DFT results

aluminum gallium selenide (Al3GaSe6) in Cm, ε_biax = +3% in the (001) plane, all other strains zero / MGGAC / harmonic mean of the directional hole effective masses 0.818 m₀
barium bismuth tantalum oxide (Ba2BiTaO6) in R-3, -2.4% strain along the [11-20] axis, no transverse cell relaxation / GGA-PBEsol (remark: doubtful: the cells may differ in a second way, such as a distortion that only some of them made, so their differences needn't come from the stated change) / harmonic mean of the directional hole effective masses 0.412 m₀ / strain-induced change in total energy 3.530 meV atom⁻¹ / longitudinal stress in uniaxial tension (+) or compression (−) -3.581 GPa
mercury indium bromide (HgInBr4) in P-1, using the HgGaBr4 cell parameters / rev-vdW-DF2 / harmonic mean of the directional hole effective masses 1.114 m₀
C4H8N10O8 in P-1, ε_biax = +1.6% in the (010) plane, all other strains zero / r2SCAN+rVV10 (remark: doubtful) / harmonic mean of the directional hole effective masses 7.324 m₀
cadmium zinc telluride (CdZnTe2) in Pna2_1, -3.6% strain along the [001] axis, no transverse cell relaxation / GGA-PBEsol / harmonic mean of the directional hole effective masses 0.186 m₀ / strain-induced change in total energy 11.42 meV atom⁻¹ / longitudinal stress in uniaxial tension (+) or compression (−) -3.258 GPa
FeAsSe in P21/c / r²SCAN / harmonic mean of the directional hole effective masses 2.037 m₀
CH3GeNO in Pnma / r2SCAN+rVV10 / harmonic mean of the directional hole effective masses 2.505 m₀
neon (Ne) in Im-3m / GLLB-SC (remark: doubtful) / harmonic mean of the directional hole effective masses 2.411 m₀